Computed values

compound; system; theory; remark; result
Co_3 on TiN(111) with the next N plane completely substituted by F; most stable cluster geometry obtained, surface reaction not included; r2SCAN+rVV10; "this method missed its lab check; rests on an intact structure that is metastable against reacting with the surface; an idealized termination"; "binding energy per atom relative to isolated adatoms (positive = bound) 0.79 eV; energy cost of splitting off one atom as an isolated adatom 1.49 eV; per-atom atomization energy of the supported cluster, to free atoms and the bare surface 1.74 eV"
the aqueous cleavage of the Si-Sn bond of SiH3-SnH3 (a cluster model of SiGeSn) by water; 3 further explicit waters, in pure water, direct path with no adduct; ωB97M-V/SMD//B3LYP-D4; this method missed its lab check; "Gibbs free energy barrier at 25 °C (largest rise from the reactants or any preceding minimum) 76.5 kJ/mol; log10 of the Eyring rate constant per bond (s⁻¹) in pure water at 25 °C -0.6"